Calculated properties

r2SCAN run on Lu2RhAl4Si2(114) slab in I4/mmm finished: work function = 4.35 eV
HSE06 run on BaCu2S2 in Pnma finished: complexity factor of the holes in HSE06 = 1.3, hole mass in HSE06, in the lightest direction = 0.35 mₑ, hole mass in HSE06, in the heaviest direction = 1.60 mₑ, least vertical distance from the holes' band to the next, near its edge, in HSE06 = 0.15 eV, assured complexity factor of the holes in HSE06 = 1.3, assured density-of-states mass of the holes in HSE06 = 0.84 mₑ
r2SCAN run on TiFeP in Pnma finished: density = 5.93 g/cm³, energy above competing phases = 16 meV/atom, cohesive energy = 5.23 eV/atom, states at Fermi level = 0.57 per eV per atom
r2SCAN run on NbSiO4 in I41/amd, interstitial F finished: volume that one added F atom takes up = -2.7 Å³, change of the cell's net moment with one F atom added = 0.01 μB
r2SCAN+U run on neodymium orthoferrite in Pnma, neutral Fe monovacancy, Fe-rich conditions finished: defect formation energy = 6.54 eV
r2SCAN+rVV10 run on Cs2PbTe3 in C2/m, (001) surface finished: surface energy = 0.29 J/m²
r2SCAN run on LaWN3 in R3c, (11-20) surface finished: surface energy = 1.43 J/m²
r2SCAN run on Sm11Y5O24 in P1 finished: energy of formation = -3.77 eV per atom
r2SCAN+rVV10 run on BaSnS3(011) slab in Pnma finished: ionization potential = 5.63 eV
HSE06 run on GaAlN2 in P3m1 finished: computed least direct gap = 4.24 eV, computed band gap with spin-orbit coupling = 4.23 eV, density = 4.76 g/cm³, energy above competing phases = 8 meV/atom
HSE06 run on Y3AlO6 in Cmc21 finished: complexity factor of the electrons in HSE06 = 0.9, electron mass in HSE06, in the lightest direction = 0.46 mₑ, electron mass in HSE06, in the heaviest direction = 0.78 mₑ, least vertical distance from the electrons' band to the next, near its edge, in HSE06 = 0.43 eV, assured complexity factor of the electrons in HSE06 = 0.9, assured density-of-states mass of the electrons in HSE06 = 0.56 mₑ
DD-r2SCANH with spin-orbit coupling run on LaTaO4 in Cmc21 finished: computed band gap = 5.64 eV
r2SCAN run on BaAg2BiSb in P4/nmm, (112) surface, slab: large finished: adsorption energy of S by r2SCAN = -0.59 eV
r2SCAN run on YScO2(O2) in Cm finished: density = 4.67 g/cm³, energy above competing phases = 70 meV/atom
r2SCAN run on Gd7ScMo12O48 in Cm (remark: the magnetic order is undecided) finished: largest atomic moment = 6.86 μB, magnetisation = 0.07 T, lead of parallel spins over the best other order = 0.0 meV per magnetic atom
r2SCAN run on UCoNi in Imma finished: elongation of the equilibrium shape = 1.01, flatness of the equilibrium shape = 1.085, mean surface energy of the equilibrium shape = 1.93 J/m², formation energy of a 5 nm particle = 0.068 eV per atom, sphericity of the equilibrium shape = 0.97
HSE06 run on scheelite-type calcium selenate finished: computed band gap = 5.90 eV
the study of adsorption in BEEF-vdW (on RPBE's structures) run on stannite Cu2CdGeTe4(001) slab finished: spread of the adsorption energy of H over BEEF-vdW's ensemble = 0.16 eV
r2SCAN+rVV10 run on Y5CuPb3(10-10) slab in P63/mcm finished: surface energy = 1.11 J/m²
r2SCAN+rVV10 run on RbHgSbSe3 in P21/c finished: net moment = 0.00 μB per atom
r2SCAN+U+rVV10 run on MnFe3O5 in Cmcm, (130) surface finished: surface energy = 1.27 J/m²
HSE06 run on Sc17Mo3TcO36 in P1 finished: computed band gap = 1.48 eV
r2SCAN+rVV10 run on MgZn3Sb3 in R-3 finished: energy of formation = -0.11 eV per atom
r2SCAN run on NiAs-type scandium monotelluride(20-21) slab in P63/mmc finished: surface energy = 0.74 J/m²